Computed values

A surface Co atom (bonded to 9 Co, and to Co of the adsorbate; 0.1 Å below the adsorbate-free surface's top heavy atom; one of 2 alike) beside intact adsorbed CoCp2 on bare (0001)-oriented cobalt surface (θ = 1.19 nm⁻²) was studied in r2SCAN on r2SCAN+rVV10 geometries (remark: partly dissociated, with a bond stretched by over 18%; at best metastable, as a reacted form is lower), where its Bader charge of Co (ground state) equals -0.04 e, its Bader charge of Co (with the core hole, counting its charge) equals -0.15 e, its local spin moment of Co (ground state) equals 1.86 μB and its local spin moment of Co (with the core hole) equals 0.54 μB.
Within r2SCAN on r2SCAN+rVV10 geometries, a Co atom (in C3CoO3; bonded to 3 C, and to 2 Si and Ti of the surface) of reacted Co(CO)3(NO) (split into C3CoO3 (on Si and Ti), N (on Si and Ti) and O (on Si and Ti)) on bare C54-TiSi2(001) (coverage 0.64 per nm²) (remark: the thin slab distorts; the surface is metastable, as it has a lower form; other products may be lower) is found to have a Bader charge of Co (ground state) of -0.05 e, a Bader charge of Co (with the core hole, counting its charge) of -0.07 e and an adsorbate's gain of Bader electrons with the core hole (which overstates the charge transfer) of 0.79.